First-principles data

formula & case & method & remark & result \\
\hline
the gas-phase abstraction SiH(N(CH3)2)3 + CH3 → Si(N(CH3)2)3 + CH4 & - & PW6B95-D3(BJ)//ωB97X-D3(BJ) & - & ΔH of reaction at 298 K -52.4 kJ mol⁻¹ \\
gas-phase abstraction Ru(CH2CHCHCH2)(PhEt) + NH$_2$ → Ru(cyclo[C(CHCH$_3$)CHCHCHCHCH])(CH$_2$CHCHCH$_2$) + NH$_3$ & PhEt: ethylbenzene & ωB97M-V//ωB97X-D3(BJ) & this method missed its lab check on transition metals' reaction enthalpies & ΔH of reaction at 298 K -69.7 kJ mol⁻¹; ΔG$_{rxn}$ (100 °C, 1 bar) -71.3 kJ mol⁻¹; ΔG$_{rxn}$ (200 °C, 1 bar) -72.0 kJ mol⁻¹; ΔG$_{rxn}$ (300 °C, 1 bar) -72.8 kJ mol⁻¹; ΔG$_{rxn}$ (400 °C, 1 bar) -73.7 kJ mol⁻¹ \\
protolysis of Zr(N(CH$_3$)$_2$)4 by HCOOH in the gas phase, giving Zr(N(CH$_3$)$_2$)3(HCOO) and HN(CH$_3$)$_2$ & - & r2SCAN-D4//ωB97X-D3(BJ) & the same calculation in ωB97M-V missed its lab check on transition metals' reaction enthalpies & ΔH of reaction at 298 K -109.7 kJ mol⁻¹ \\
homogeneous gas reaction in which InCl$_3$ and SiH$_2$I$_2$ swap ligands to yield InCl$_2$I and SiH$_2$ClI & - & PBE0-D3(BJ)//ωB97X-D3(BJ) & not checked against measurements & ΔH of reaction at 298 K -42.6 kJ mol⁻¹ \\
homogeneous gas-phase protolytic reaction between Ta(NH$_2$)$_2$Cl$_3$ and NH$_3$ producing Ta(NH$_2$)$_3$Cl$_2$ and HCl & - & ωB97M-V//ωB97X-D3(BJ) & this method missed its lab check on transition metals' reaction enthalpies & ΔH of reaction at 298 K 53.6 kJ mol⁻¹; ΔG$_{rxn}$ (100 °C, 1 bar) 55.7 kJ mol⁻¹; ΔG$_{rxn}$ (200 °C, 1 bar) 55.8 kJ mol⁻¹; ΔG$_{rxn}$ (300 °C, 1 bar) 55.8 kJ mol⁻¹; ΔG$_{rxn}$ (400 °C, 1 bar) 55.5 kJ mol⁻¹ \\
homogeneous gas-phase protolytic reaction between GeH$_2$(OCH$_3$)$_2$ and CH$_3$OH producing GeH(OCH$_3$)$_3$ and H$_2$ & - & r2SCAN-D4//ωB97X-D3(BJ) & - & ΔH of reaction at 298 K -42.2 kJ mol⁻¹ \\
the gas-phase protolysis IrCl(CO)3 + HI → IrI(CO)3 + HCl & - & r2SCAN-D4//ωB97X-D3(BJ) & the same calculation in ωB97M-V missed its lab check on transition metals' reaction enthalpies & ΔH of reaction at 298 K -32.8 kJ mol⁻¹ \\
Cu(acac) + HCl → CuH(acac)Cl (oxidative addition, gas phase) & acac: acetylacetonate & ωB97M-V//ωB97X-D3(BJ) & this method missed its lab check on transition metals' reaction enthalpies; a species has a lower, rearranged form; a species is a high-lying triplet, not what would really form & ΔH of reaction at 298 K 138.6 kJ mol⁻¹; ΔG$_{rxn}$ (100 °C, 1 bar) 182.5 kJ mol⁻¹; ΔG$_{rxn}$ (200 °C, 1 bar) 194.5 kJ mol⁻¹; ΔG$_{rxn}$ (300 °C, 1 bar) 206.4 kJ mol⁻¹; ΔG$_{rxn}$ (400 °C, 1 bar) 218.1 kJ mol⁻¹ \\
homogeneous gas reaction in which RuOF$_4$ and Al(C$_2$H$_5$)$_3$ swap ligands to yield RuO(C$_2$H$_5$)F$_3$ and Al(C$_2$H$_5$)$_2$F & - & CCSD(T)//ωB97X-D3(BJ) & not checked against measurements & ΔH of reaction at 298 K -283.9 kJ mol⁻¹ \\
gas-phase conversion of Ti(CH$_3$)Cl$_3$ to Ti(SiHCl$_2$)(CH$_3$)Cl$_2$ via silylation by SiH$_2$Cl$_2$ with release of HCl & - & ωB97M-V//ωB97X-D3(BJ) & not checked against measurements & ΔH of reaction at 298 K 176.6 kJ mol⁻¹; ΔG$_{rxn}$ (100 °C, 1 bar) 178.0 kJ mol⁻¹; ΔG$_{rxn}$ (200 °C, 1 bar) 179.9 kJ mol⁻¹; ΔG$_{rxn}$ (300 °C, 1 bar) 181.9 kJ mol⁻¹; ΔG$_{rxn}$ (400 °C, 1 bar) 184.1 kJ mol⁻¹ \\
homogeneous gas-phase protolytic reaction between GeCl$_2$I$_2$ and HI producing GeClI$_3$ and HCl & - & PBE0-D3(BJ)//ωB97X-D3(BJ) & - & ΔH of reaction at 298 K -13.1 kJ mol⁻¹ \\
gas-phase ligand exchange between SiH(CH$_3$)$_2$(N(CH$_3$)$_2$) and SiH$_4$ to give SiH$_2$(CH$_3$)(N(CH$_3$)$_2$) and SiH$_3$CH$_3$ & - & CCSD(T)//ωB97X-D3(BJ) & not checked against measurements & ΔH of reaction at 298 K 7.2 kJ mol⁻¹ \\
gas-phase ligand exchange Co(tmeda)Cl2 + AlI3 → Co(tmeda)ClI + AlClI2 & tmeda: tetramethylethylenediamine & PBE0-D3(BJ)//ωB97X-D3(BJ) & not checked against measurements & ΔH of reaction at 298 K -23.7 kJ mol⁻¹ \\
Ti(CH$_3$CH(CH$_3$)O)3(SiH$_3$) + SiH$_3$OCH(CH$_3$)$_2$ product channel of the gas-phase Ti(CH$_3$CH(CH$_3$)O)4 + Si$_2$H$_6$ reaction & - & PW6B95-D3(BJ)//ωB97X-D3(BJ) & not checked against measurements & ΔH of reaction at 298 K 50.2 kJ mol⁻¹ \\
vapor-phase oxidative addition (OA) step CuCl + GeH$_4$ → CuH(GeH$_3$)Cl & - & PW6B95-D3(BJ)//ωB97X-D3(BJ) & the same calculation in ωB97M-V missed its lab check on transition metals' reaction enthalpies; a species has a lower, rearranged form; a species is a high-lying triplet, not what would really form & ΔH of reaction at 298 K 170.2 kJ mol⁻¹ \\
gas-phase insertion pathway from InCl$_3$ + SiHCl to In(SiHCl$_2$)Cl$_2$ & - & PBE0-D3(BJ)//ωB97X-D3(BJ) & - & ΔH of reaction at 298 K -229.7 kJ mol⁻¹ \\
protonolysis reaction AlH(CH$_3$)$_2$ + (CH$_3$)$_3$CNH$_2$ → Al((CH$_3$)$_3$CNH)(CH$_3$)$_2$ + H$_2$ in the gas phase & - & CCSD(T)//ωB97X-D3(BJ) & - & ΔH of reaction at 298 K -87.8 kJ mol⁻¹ \\
homogeneous gas-phase protolytic reaction between Sn(CH$_3$)$_3$(NH$_2$) and NH$_3$ producing Sn(CH$_3$)$_2$(NH$_2$)$_2$ and CH$_4$ & - & r2SCAN-D4//ωB97X-D3(BJ) & - & ΔH of reaction at 298 K -28.1 kJ mol⁻¹ \\
the gas-phase protolysis MoHCp2F + HF → MoCp2F2 + H2 & - & r2SCAN-D4//ωB97X-D3(BJ) & the same calculation in ωB97M-V missed its lab check on transition metals' reaction enthalpies & ΔH of reaction at 298 K -31.7 kJ mol⁻¹ \\
the gas-phase abstraction NiCl2 + SiCl3 → NiCl + SiCl4 & - & PBE0-D3(BJ)//ωB97X-D3(BJ) & the same calculation in ωB97M-V missed its lab check on transition metals' reaction enthalpies & ΔH of reaction at 298 K -86.4 kJ mol⁻¹ \\
gas-phase reaction Ru(cyclo[CHCHCHCHN])(EtCp) + C6H5OH → Ru(OC6H5)(cyclo[CHCHCHCHN]) + EtCpH & second reactant: a molecular model of a phenolic hydroxyl; surface modeled: an oxidised carbon mask, or a resist; EtCpH: 1-ethylcyclopentadiene & ωB97M-V//ωB97X-D3(BJ) & not checked against measurements; the new group bends back onto the metal, which a surface may not allow & ΔH of reaction at 298 K 235.9 kJ mol⁻¹; ΔG$_{rxn}$ (100 °C, 1 bar) 229.7 kJ mol⁻¹; ΔG$_{rxn}$ (200 °C, 1 bar) 228.4 kJ mol⁻¹; ΔG$_{rxn}$ (300 °C, 1 bar) 227.3 kJ mol⁻¹; ΔG$_{rxn}$ (400 °C, 1 bar) 226.2 kJ mol⁻¹ \\
gas-phase protolysis Ni(CH2CHCH2)Cp + HN(CH3)2 → Ni(N(CH3)2)Cp + CH3CHCH2 & - & ωB97M-V//ωB97X-D3(BJ) & this method missed its lab check on transition metals' reaction enthalpies & ΔH of reaction at 298 K 37.6 kJ mol⁻¹; ΔG$_{rxn}$ (100 °C, 1 bar) 24.5 kJ mol⁻¹; ΔG$_{rxn}$ (200 °C, 1 bar) 21.4 kJ mol⁻¹; ΔG$_{rxn}$ (300 °C, 1 bar) 18.4 kJ mol⁻¹; ΔG$_{rxn}$ (400 °C, 1 bar) 15.4 kJ mol⁻¹ \\
gas-phase oxidative addition NbCp(CO)3 + CH4 → NbH(CH3)Cp(CO)3 & - & PW6B95-D3(BJ)//ωB97X-D3(BJ) & the same calculation in ωB97M-V missed its lab check on transition metals' reaction enthalpies & ΔH of reaction at 298 K 9.6 kJ mol⁻¹ \\
the gas-phase abstraction Al(CH3CH(CH3)O)(CH3)2 + H → Al(CH3C(CH3)O)(CH3)2 + H2 & - & CCSD(T)//ωB97X-D3(BJ) & - & ΔH of reaction at 298 K -44.3 kJ mol⁻¹ \\
the gas-phase ligand exchange TaHI4 + AlH3 → TaH2I3 + AlH2I & - & PBE0-D3(BJ)//ωB97X-D3(BJ) & not checked against measurements & ΔH of reaction at 298 K -15.6 kJ mol⁻¹ \\
the gas-phase oxidative addition RuCl2(CO)2 + CH3OH → RuH(CH3O)Cl2(CO)2 & - & PW6B95-D3(BJ)//ωB97X-D3(BJ) & the same calculation in ωB97M-V missed its lab check on transition metals' reaction enthalpies & ΔH of reaction at 298 K 97.9 kJ mol⁻¹ \\
homogeneous gas-phase protolytic reaction between ZrCl$_2$F$_2$ and HF producing ZrClF$_3$ and HCl & - & PBE0-D3(BJ)//ωB97X-D3(BJ) & the same calculation in ωB97M-V missed its lab check on transition metals' reaction enthalpies & ΔH of reaction at 298 K -19.1 kJ mol⁻¹ \\
homogeneous gas-phase protolytic reaction between Ta(CH$_3$O)Cl$_4$ and CH$_3$OH producing Ta(CH$_3$O)$_2$Cl$_3$ and HCl & - & ωB97M-V//ωB97X-D3(BJ) & this method missed its lab check on transition metals' reaction enthalpies & ΔH of reaction at 298 K -28.1 kJ mol⁻¹; ΔG$_{rxn}$ (100 °C, 1 bar) -17.6 kJ mol⁻¹; ΔG$_{rxn}$ (200 °C, 1 bar) -14.6 kJ mol⁻¹; ΔG$_{rxn}$ (300 °C, 1 bar) -11.6 kJ mol⁻¹; ΔG$_{rxn}$ (400 °C, 1 bar) -8.7 kJ mol⁻¹ \\
gas-phase insertion pathway from SiCl(CH$_3$)$_3$ + SiHCl to CH$_3$SiHClSiCl(CH$_3$)CH$_3$ & - & PBE0-D3(BJ)//ωB97X-D3(BJ) & - & ΔH of reaction at 298 K -203.3 kJ mol⁻¹ \\
the gas-phase abstraction SiH2I2 + Br → SiHI2 + HBr & - & PBE0-D3(BJ)//ωB97X-D3(BJ) & - & ΔH of reaction at 298 K -13.3 kJ mol⁻¹ \\
the gas-phase protolysis Al(CH3)2Cl + CH3SH → Al(CH3S)(CH3)2 + HCl & - & ωB97M-V//ωB97X-D3(BJ) & - & ΔH of reaction at 298 K 62.3 kJ mol⁻¹; ΔG$_{rxn}$ (100 °C, 1 bar) 69.5 kJ mol⁻¹; ΔG$_{rxn}$ (200 °C, 1 bar) 71.7 kJ mol⁻¹; ΔG$_{rxn}$ (300 °C, 1 bar) 73.9 kJ mol⁻¹; ΔG$_{rxn}$ (400 °C, 1 bar) 76.1 kJ mol⁻¹ \\
homogeneous gas reaction Nb(CH$_3$)$_3$Cl$_2$ + OH → Nb(CH$_2$)(CH$_3$)$_2$Cl$_2$ + H$_2$O (abstraction route) & - & CCSD(T)//ωB97X-D3(BJ) & the same calculation in ωB97M-V missed its lab check on transition metals' reaction enthalpies; a species has a lower, rearranged form & ΔH of reaction at 298 K -88.3 kJ mol⁻¹ \\